First-principles data

| crystal | symmetry | case | method | remark | surface formation energy [J/m^2] |
|---|---|---|---|---|---|
| trigonal Cu₄AgNi | P3̄m1, no. 164 | (101̄0) slab, 4.5 Å film | DFT-PBEsol | - | 1.68 |
| rhombohedral CuSrBaGe | R3m, no. 160 | (112̄0) slab, 6.5 Å film | DFT-PBEsol | - | 0.63 |
| rhombohedral In₄CuPd₂ | R3̄m, no. 166 | (101̄1) slab, 10.9 Å film | HSEsol | doubtful: it includes the strain energy of another functional's geometry | 0.79 |
| tetragonal InPtRhSc | I4̄m2, no. 119 | (100) slab, 10.7 Å film | MACE-MPA-0 (machine-learned potential) | - | 1.30 |
| trigonal Mn₂SrF₆ | P3̄1m, no. 162 | (101̄1) slab, 7.0 Å film | PET-OMat-S (machine-learned potential) | - | 0.42 |
| LaCO | C2/m | (010) surface, 7.9 Å film | DFT-PBEsol | - | 0.86 |
| okayamalite (Ca₂B₂SiO₇) | - | (100) slab, 3.5 Å film | DFT-HSE06 | - | 0.94 |
| Ag2CdSiS2Se2 | Fmm2 | (110) surface, 11.3 Å film | DFT-r2SCAN | - | 0.60 |
| orthorhombic In₃Ir | Pnma, no. 62 | (010) slab, 4.2 Å film | PET-MAD-S 1.6 (machine-learned potential) | - | 0.98 |
| monoclinic ordered PbCdS₁.₅Te₀.₅ | Cm, no. 8 | (010) slab, 10.2 Å film | HSEsol+SOC | doubtful: it includes the strain energy of another functional's geometry | 0.31 |
| tetragonal AlAu₂Ti | P4/mmm, no. 123 | (110) slab, 8.6 Å film | DFT-r2SCAN | - | 1.17 |
| tetragonal Zn₄Pd₅Zr | P4/mmm, no. 123 | (110) slab, 8.5 Å film | HSEsol | doubtful: it includes the strain energy of another functional's geometry | 1.57 |
| Pd3AuSn6 | R-3m | (11-20) surface, 8.8 Å film | rev-vdW-DF2 | doubtful: it includes the strain energy of another functional's geometry | 0.76 |
| orthorhombic Bi₂CdBa₂ | Cmc2₁, no. 36 | (100) slab, 5.0 Å film | MACE-MPA-0 (machine-learned potential) | - | 0.46 |
| rhombohedral AuCsF₆ | R3̄, no. 148 | (112̄0) slab, 11.9 Å film | PET-MAD-S 1.6+D3(BJ) (machine-learned potential) | - | 0.17 |
| tetragonal AuSrAs | I4₁md, no. 109 | (110) slab, 4.6 Å film | HSE03 | doubtful: it includes the strain energy of another functional's geometry | 0.61 |
| YPtAg2 | I4/mmm | (100) surface, 6.0 Å film | DFT-HSE06 | doubtful: it includes the strain energy of another functional's geometry | 1.43 |
| ilmenite TiNiO₃ | R3̄, no. 148 | (112̄0) slab, 5.0 Å film | DFT-HSE06 | not the ground state | 1.36 |
| orthorhombic Zn₃Y | Pnma, no. 62 | (001) slab, 9.9 Å film | DFT (LDA) | doubtful: it includes the strain energy of another functional's geometry | 1.39 |
| DyAu2In | Fm-3m | (110) surface, 4.9 Å film | DFT-HSE06 | doubtful: it includes the strain energy of another functional's geometry | 0.00 |
| tetragonal GaLaSrO₄ | I4mm, no. 107 | (100) slab, 5.8 Å film | DFT-HSE06 | - | 1.22 |
| monoclinic TcRb₂Cl₂I₄ | C2/m, no. 12 | (110) slab, 6.1 Å film | DFT (LDA) | doubtful: it includes the strain energy of another functional's geometry | 0.16 |
| tetragonal Cu₂NiIr | P4mm, no. 99 | (110) slab, 5.5 Å film | DFT-PBEsol | - | 2.46 |
| rhombohedral Ga₂AgAu₄La | R3̄m, no. 166 | (112̄0) slab, 11.1 Å film | PET-OMAD-S (machine-learned potential) | - | 0.82 |
| CoPt4Ni | P4/mmm | (110) surface, 3.8 Å film | EAM (force field) | - | 2.56 |
| rhombohedral Ni₃Ta | R3̄m, no. 166 | (0001) slab, 6.4 Å film | SCAN+rVV10 | doubtful: it includes the strain energy of another functional's geometry | 2.67 |
| monoclinic Sc₆As₅Se | C2/m, no. 12 | (010) slab, 5.7 Å film | DFT-HSE06 | doubtful: it includes the strain energy of another functional's geometry | 1.66 |
| hexagonal TiZr₂N | P6₃/mmc, no. 194 | (112̄0) slab, 4.8 Å film | DFT-PBEsol | - | 2.05 |
| monoclinic PbCO₂Cl | C2/m, no. 12 | (110) slab, 16.6 Å film | BLYP | doubtful: it includes the strain energy of another functional's geometry | 0.05 |
| Cu2CdIn2Se5 | Cm | (010) surface, 6.2 Å film | HSE12 | doubtful: it includes the strain energy of another functional's geometry | 0.48 |
| HfPd4Zn5 | P4/mmm | (110) surface, 4.4 Å film | DFT-PBEsol | - | 1.47 |
| L21 AlNi₂Ta | - | (110) slab, 10.5 Å film | DFT-HSE06 | doubtful: it includes the strain energy of another functional's geometry | 2.23 |